Simulation summary

With rev-vdW-DF2, we obtain for ZnLa2N2 (I4/mmm) an electronic density of states near the Fermi level (within about 0.4 eV) of 0.348 states/eV per atom. With DFT-LDA, we obtain for Zr3Co6Al2In (Immm) an electronic density of states near the Fermi level (within about 0.4 eV) of 0.745 states/eV per atom, a spin polarisation of the electronic states near the Fermi level of 12.38 % and a highest spin moment of any atom of 0.449 μ_B. Calculations on SnGe8Pb3 (Pmm2) (pressurized to 1 GPa) with HLE17 yield an electronic density of states near the Fermi level (within about 0.4 eV) of 0.140 states/eV per atom. Calculations on TaNi2Si2 (Fmmm) with r2SCAN meta-GGA yield an electronic density of states near the Fermi level (within about 0.4 eV) of 0.484 states/eV per atom and a highest phonon frequency at q = 0 for the cell used in the calculation of 560.8 cm^-1. With r2SCAN+SOC, we obtain for TaNb2Mo2Rh (I4mm) (pressurized to 4 GPa) an electronic density of states near the Fermi level (within about 0.4 eV) of 0.637 states/eV per atom. With r2SCAN meta-GGA, we obtain for Sr2CaNi3Si6 (C2/m) an electronic density of states near the Fermi level (within about 0.4 eV) of 0.330 states/eV per atom. Calculations on CoNiAu2Sn8 (I4/mmm) with r2SCAN meta-GGA yield an electronic density of states near the Fermi level (within about 0.4 eV) of 0.461 states/eV per atom, a highest phonon frequency at q = 0 for the cell used in the calculation of 165.4 cm^-1 and a mixing enthalpy with respect to P4/mmm CoAuSn4 and P4/mmm NiAuSn4 of -0.247 meV atom⁻¹. With WC, we obtain for BaMg3La2 (P4/mmm) an electronic density of states near the Fermi level (within about 0.4 eV) of 0.948 states/eV per atom. Calculations on Ta2WSnS8 (P3m1) with r2SCAN+rVV10 yield an electronic density of states near the Fermi level (within about 0.4 eV) of 0.351 states/eV per atom. Calculations on SrGaB2O6 (R-3) with HSE06 hybrid DFT yield an electronic density of states near the Fermi level (within about 0.4 eV) of 0.418 states/eV per atom. With DFT (PBEsol), we obtain for YMoO4 (C2/c) an electronic density of states near the Fermi level (within about 0.4 eV) of 0.328 states/eV per atom, a spin polarisation of the electronic states near the Fermi level of 67.47 %, a G_Hill of 72.43 GPa, an isotropic Young's modulus in the Voigt–Reuss–Hill (VRH) scheme of 189.5 GPa, a highest phonon frequency at q = 0 for the cell used in the calculation of 790.2 cm^-1 and a Poisson's ratio from the Hill-averaged bulk and shear moduli of 0.308. Calculations on Mg2HfZr3In6 (I4mm) (pressurized to 3 GPa) with TM yield an electronic density of states near the Fermi level (within about 0.4 eV) of 0.535 states/eV per atom.